Calculated properties

InAl5P2As4 [P3m1] / DD-PBE0 / calculated minimum vertical band gap: 1.808 eV / median energy of optical transitions: 5.001 eV
Li2CuBiS4 [I-42m] / HSE06 / calculated minimum vertical band gap: 0.736 eV / harmonic average of the effective mass of holes over crystal directions: 0.411 m_0
MgHgZnTe3 [Imm2], +3.6% shear strain between [010] and [001] / HSE06 / calculated minimum vertical band gap: 1.440 eV / harmonic average of the effective mass of holes over crystal directions: 0.263 m_0 / strain energy E_s: 2.968 meV atom⁻¹ / τ_shear: 0.806 GPa
Tl3NbO4 [I-42m] / LDA / calculated minimum vertical band gap: 2.172 eV
CsH5P2O8 [P-1] / PBEsol0 / calculated minimum vertical band gap: 8.333 eV
PbSiP2 [I-42d] / HSE06 / calculated minimum vertical band gap: 0.799 eV
Bi3SbS3 [P21/m], +1% biaxial strain in the (100) plane / HSE06 / calculated minimum vertical band gap: 1.022 eV
AgBC4As4 [P-43m] / LDA / calculated minimum vertical band gap: 2.622 eV
C4H16Cl6N2Pt [Immm], -1.6% uniaxial strain along [100] / r²SCAN+rVV10 / calculated minimum vertical band gap: 2.401 eV
SnC [P3m1] / GLLB-SC / calculated minimum vertical band gap: 1.292 eV
Ni3ZnO7 [R-3] / HSE06 / calculated minimum vertical band gap: 2.697 eV
ordered GeS1.5Se0.5, two-dimensional (2D) nanosheet / PBEsol (remark: doubtful: the gap is so narrow that the bands may be crossed or inverted) / calculated minimum vertical band gap: 0.200 eV
C7H9N [C2/c], at 6 GPa / HSE06+D3 / calculated minimum vertical band gap: 4.601 eV
Mg2Pb5S5Se2 [Cm] / r2SCAN / calculated minimum vertical band gap: 1.119 eV
PtSeO4 [Cmcm], on the lattice of NiSeO4 / optPBE-vdW / calculated minimum vertical band gap: 0.855 eV
C9H11NO3 [P1], at 2 GPa / HSE06+D3(BJ) (remark: doubtful: the cell isn't fully relaxed) / calculated minimum vertical band gap: 4.510 eV